Calculated properties

DFT-r2SCAN gives Na2SrLa2ZrTi2O11 (space group P4bm, #100) a strain at the best match to Si(001) that keeps its symmetry of 0.9 %, a smallest cell that fits Si(001) within 2% of 30 Å², a strain at the best simple match to Si(001) that keeps its symmetry of 0.9 % and a strain at the best simple match to Si(001) of 0.9 %.

DFT-r2SCAN gives Na3CuTa4O12 (space group P-4m2) a strain at the best match to Si(001) that keeps its symmetry of 0.0 %, a smallest cell that fits Si(001) within 2% of 59 Å², a strain at the best simple match to Si(001) that keeps its symmetry of 0.0 % and a strain at the best simple match to Si(001) of 0.0 %.

DFT-r2SCAN predicts that ZnSbP (space group P41212, #92) has a strain at the best match to Si(001) that keeps its symmetry of 0.7 %, a smallest cell that fits Si(001) within 2% of 30 Å², a strain at the best simple match to Si(001) that keeps its symmetry of 0.7 % and a strain at the best simple match to Si(001) of 0.7 %.